Q: What does AM05 give for neutral interstitial Ga in ordered PtIn1.5Ga0.5 in P-4m2, tetragonal (supercell size: 24 atoms)?
A: The density of states N(E) averaged over approximately EF ± 0.4 eV is 0.393 states/eV per atom.

Task: estimate the PBE result for ordered TaWGe0.5Si3.5 in Cm, monoclinic.
Answer: density of states N(E) averaged over approximately EF ± 0.4 eV 0.233 states/eV per atom

Q: What does PBEsol give for a neutral Hf-on-Ta antisite in HfTaNb2C4 in P4mm (32-atom cell)?
A: The density of states N(E) averaged over approximately EF ± 0.4 eV is 0.299 states/eV per atom.

Q: What does PBE give for Fe substituting for Mo (site 3 of 3) in Ti3Mo3Al2C4 in P3m1 (1 in 12)?
A: The density of states N(E) averaged over approximately EF ± 0.4 eV is 0.443 states/eV per atom, the spin polarization near the Fermi level is -4.39 %, the M_tot per cell is 1.679 Bohr magnetons and the largest single-site spin moment (m_max) is 1.426 Bohr magnetons.

Q: What does LDA give for Mg2Cu in Fddd, orthorhombic?
A: The density of states N(E) averaged over approximately EF ± 0.4 eV is 0.307 states/eV per atom.

Q: What does r2SCAN give for Si3C in P3m1?
A: The density of states N(E) averaged over approximately EF ± 0.4 eV is 0.204 states/eV per atom.

Q: What does LDA (VWN) give for TiCo6Ge6 in P6/mmm, hexagonal?
A: The density of states N(E) averaged over approximately EF ± 0.4 eV is 0.778 states/eV per atom.

Q: What does rVV10 give for substitutional Cl on the Se site (site 4 of 5) in Pt3TeSe5 in P3m1, trigonal (20% Cl-doped)?
A: The density of states N(E) averaged over approximately EF ± 0.4 eV is 0.445 states/eV per atom.

Task: estimate the vdW-DF-cx result for FeCo2Ni2Pd3 in Pm, monoclinic.
Answer: density of states N(E) averaged over approximately EF ± 0.4 eV 1.122 states/eV per atom, spin polarization near the Fermi level -61.11 % and largest single-site spin moment (m_max) 2.927 Bohr magnetons

Q: What does PBE give for a neutral Ba monovacancy in Ba2TiNbO6 in P4/mmm, tetragonal (supercell size: 30 atoms)?
A: The density of states N(E) averaged over approximately EF ± 0.4 eV is 0.117 states/eV per atom.

Task: estimate the r²SCAN+SOC result for a neutral Ge-on-Sn antisite defect in ordered Sn0.5Ge1.5Pb in I-4m2, tetragonal (supercell size: 30 atoms) (remark: doubtful).
Answer: density of states N(E) averaged over approximately EF ± 0.4 eV 0.122 states/eV per atom

Task: estimate the r²SCAN+rVV10 result for substitutional N on the B site in dinickel boride in I4/mcm, tetragonal (1/8 substitution).
Answer: density of states N(E) averaged over approximately EF ± 0.4 eV 0.624 states/eV per atom

Q: What does r2SCAN give for 211 MAX phase vanadium aluminium carbide?
A: The density of states N(E) averaged over approximately EF ± 0.4 eV is 0.534 states/eV per atom.

Task: estimate the MS2 result for Li4Mg2PbSn in R-3m, rhombohedral.
Answer: density of states N(E) averaged over approximately EF ± 0.4 eV 0.224 states/eV per atom

Task: estimate the r2SCAN result for Fe5CoPt2Ni2 in Pmm2.
Answer: density of states N(E) averaged over approximately EF ± 0.4 eV 0.697 states/eV per atom, spin polarization near the Fermi level -59.46 % and largest single-site spin moment (m_max) 3.120 Bohr magnetons

Q: What does PBEsol give for Sc substituting for Zr in ZrNi4Zn in F-43m (1 in 4)?
A: The density of states N(E) averaged over approximately EF ± 0.4 eV is 0.674 states/eV per atom.

Task: estimate the r2SCAN result for NbMoS4 in Pmn21, orthorhombic.
Answer: density of states N(E) averaged over approximately EF ± 0.4 eV 0.579 states/eV per atom

Task: estimate the PBEsol result for Ti3Mo3Ga4 in Amm2, orthorhombic.
Answer: density of states N(E) averaged over approximately EF ± 0.4 eV 0.496 states/eV per atom

Q: What does PBE give for substitutional Ga on the As site (next to 3 Cr and 6 Ni) in CrNiAs in P-62m, hexagonal (1/9 substitution)?
A: The density of states N(E) averaged over approximately EF ± 0.4 eV is 0.639 states/eV per atom, the spin polarization near the Fermi level is 23.84 %, the M_tot per cell is 27.4 Bohr magnetons and the largest single-site spin moment (m_max) is 2.883 Bohr magnetons.

Task: estimate the PBEsol result for Ga substituting for Sn in La5Sn3 in P63/mcm (16.7% Ga).
Answer: density of states N(E) averaged over approximately EF ± 0.4 eV 1.138 states/eV per atom

Task: estimate the PBEsol result for Cr4FeRu3N2 in I4/mmm, tetragonal.
Answer: density of states N(E) averaged over approximately EF ± 0.4 eV 1.139 states/eV per atom

Task: estimate the LDA result for substitutional Li on the Ni site in VPtNi in Imm2, orthorhombic (20% Li-doped).
Answer: density of states N(E) averaged over approximately EF ± 0.4 eV 0.834 states/eV per atom

Task: estimate the rev-vdW-DF2 result for a neutral Zr monovacancy in PbZrTe3 in R3m, rhombohedral (supercell size: 35 atoms).
Answer: density of states N(E) averaged over approximately EF ± 0.4 eV 0.366 states/eV per atom

Task: estimate the PBE result for substitutional W on the Zr site (site 1 of 2) in ordered Hf0.25Zr0.5Ti0.25Si in Pm, monoclinic (1/8 substitution).
Answer: density of states N(E) averaged over approximately EF ± 0.4 eV 0.377 states/eV per atom